monoclinic Ti4PbCa3O12 (space group Pm, no. 6) by r2SCAN shifted to the HSE06 gap → E_onset (direct absorption, α = 1/μm) 3.43 eV, computed absorption onset relative to the band gap 0.41 eV, E_onset (direct absorption, α = 10/μm) 4.19 eV, absorption coefficient at 589 nm from direct transitions 0.00 per μm, ideal solar cell efficiency for a 0.5 μm thick absorber with direct absorption only 1.5 %